Computed values

| formula | space group | functional | result |
|---|---|---|---|
| monoclinic La2NiSnN | P2_1/m | DFT-r2SCAN | real part ε1 of the complex permittivity for 633 nm light 4.2; dielectric loss factor ε″ at 633 nm wavelength 13 |
| monoclinic Ba2Pd6AuGe | C2/m | DFT-r2SCAN | ε2^inter(3 eV) 11; ε2^inter(5 eV) 4.3 |
| orthorhombic ThReB4 | Cmmm | DFT-r2SCAN | spectral position of the reflectivity minimum 570 nm; minimum reflectance of the dip 40 % |
| triclinic MnPF | P-1 | DFT-r2SCAN | me* (DOS) 1.3 m_e; effective density of states for electrons at T = 300 K 3.9e+19 per cm³; energy of the next same-spin conduction band above the lowest conduction band 1.78 eV; mh* 0.75 m_e; DOS effective mass m*_DOS (holes) 2.9 m_e; hole effective density of states (Nv) at 300 K 1.3e+20 per cm³ |
| trigonal La2Mg12In7 | P-3 | DFT-r2SCAN | In 5p orbital occupancy per atom 3.4; barycentre of the filled part of the In 5p band referenced to the Fermi energy -1.97 eV |
| monoclinic YMoN3 | P2_1/m | r2SCAN shifted to the HSE06 gap | real part of the refractive index at 589 nm with the electric field 42° off the a axis 2.80; index of refraction along b at a wavelength of 589 nm 2.91; principal refractive index at 589 nm (axis inclined 22° to c) 3.07 |
| trigonal LiBa3Mo2O9 | P-3m1 | r2SCAN+U | atomic volume 13.5 Å3/atom |
| orthorhombic CuZn2Al | Pmmn | DFT-r2SCAN | elastic stiffness C44 72.1 GPa; elastic stiffness C55 62.6 GPa; elastic stiffness C66 59.3 GPa |